As1 Se1 Ti1 in Immm, orthorhombic by r2SCAN meta-GGA (remark: metallic, and in good metals electrons carry most of the heat) → Pugh ratio (K/G) 1.40, compressional wave velocity 5.70 km/s, transverse wave speed cT 3.44 km/s, Debye-averaged speed of sound 3.81 km/s, Debye temperature TD 432 K, theoretical minimum κL 1.0 W/m·K
Ge3 Ir1 V12 in Pmmm, orthorhombic, Ir-193 Mossbauer data by r2SCAN meta-GGA → Ir IS vs. Ir metal 2.55 mm/s
C7H6O2S5 in P21, monoclinic by r2SCAN+rVV10 → mean Bader basin volume V_Bader of C 8.6 Å³, mean Bader basin volume V_Bader of H 6.1 Å³, mean Bader basin volume V_Bader of O 13.0 Å³, mean Bader basin volume V_Bader of S 25.5 Å³
Ca2 Cu4 La1 Si4 in Immm, orthorhombic by r2SCAN meta-GGA → real part of the dielectric function at 633 nm -1.3, imaginary permittivity ε″ at 633 nm 11
Al3 Ni2 Y5 in Cmcm, orthorhombic by r2SCAN meta-GGA → mean Bader effective charge QB of Y 1.30 e, mean Bader effective charge QB of Ni -2.31 e, mean Bader effective charge QB of Al -0.62 e
La3Ni7Ge4 in C2/m by r2SCAN meta-GGA → reflectance at a wavelength of 450 nm 48 %, reflectance at a wavelength of 550 nm 53 %, reflectance at a wavelength of 633 nm 57 %, reflectance at a wavelength of 650 nm 57 %
Ba2 Ga7 Ir1 in P-4m2, tetragonal by r2SCAN meta-GGA → computed Eg (with SOC) 0.00 eV
Co1 K5 O2 Po1 in P4/mmm, tetragonal by r2SCAN+rVV10 → ΔE_hull 0.0 meV atom⁻¹, E_coh per atom 3.19 eV per atom, density 3.18 g/cm³, formation energy with SOC -1.189 eV per atom